PBEsol predicts that MgPbO$_{3}$ in R3c, rhombohedral (remark: without LO-TO splitting) has a top optical phonon of 563 cm⁻¹. SevenNet-l3i5 (machine-learned potential) gives CoAg in Cmmm a bulk modulus of 140 GPa.